Q: What does a hydrogen-like model (on r2SCAN's band mass) give for a missing oxygen atom (v$_{\mathrm{O}}$) in BaSrTi$_{2}$O$_{6}$ (BST 50/50) (space group I4mm) (remark: a hydrogen-like estimate)?
A: The distance of the anion vacancy's deepest level from a band edge, by HSE06 is 0.00 eV and the defect's donor level by HSE06, below the conduction-band bottom is 0.00 eV.

Q: What does a hydrogen-like model (on r2SCAN+rVV10's band mass) give for a missing chlorine atom (v$_{\mathrm{Cl}}$) in PrTeCl (space group P4/nmm) (remark: a hydrogen-like estimate; 4f levels left out)?
A: The distance of the anion vacancy's deepest level from a band edge, by HSE06 is 0.02 eV and the defect's donor level by HSE06, below the conduction-band bottom is 0.02 eV.

Q: What does the study of a defect in HSE06 (with r2SCAN's lattice and size correction) give for O vacancy in R-Nb2O5 (space group C2/m)?
A: The distance of the anion vacancy's deepest level from a band edge, by HSE06 is 0.39 eV.